Task: estimate the PBEsol result for a (11-20)-oriented surface of Ba1 La1 N1 O1 (R3m, #160) (5.7 Å film).
Answer: γ_surf 1.11 J m-2

Q: What does optPBE-vdW give for a (11-20)-oriented surface of Cu1 Ge1 U1 (P-6m2, #187) (10.2 Å film) (remark: doubtful: it includes the strain energy of another functional's geometry)?
A: The γ_surf is 1.51 J m-2.

Q: What does PET-MAD-S 1.6 (machine-learned potential) give for a (101)-oriented surface of Cd2 Ge1 Se4 (I-42m, #121) (10.5 Å film)?
A: The γ_surf is 0.28 J m-2.

Task: estimate the PET-OMAD-S (machine-learned potential) result for the (101) surface of Y3Ag2In (P4/mmm) (10.3 Å film).
Answer: γ_surf 1.19 J m-2

Q: What does optB88-vdW give for the (100) surface of La2GeS5 (Pbam) (11.6 Å film) (remark: doubtful: it includes the strain energy of another functional's geometry)?
A: The γ_surf is 0.73 J m-2.

Task: estimate the HSE06 result for a (11-20)-oriented surface of In5 N4 P1 (R3m, #160) (5.4 Å film) (remark: doubtful: it includes the strain energy of another functional's geometry).
Answer: γ_surf 1.05 J m-2

Task: estimate the PBEsol result for a (100)-oriented surface of Au1 Fr1 Se1 (Cmcm, #63) (10.9 Å film).
Answer: γ_surf 0.14 J m-2

Task: estimate the r2SCAN+SOC result for the (010) surface of Sc3PTe (P21/m) (7.8 Å film) (remark: doubtful: it includes the strain energy of another functional's geometry).
Answer: γ_surf 1.33 J m-2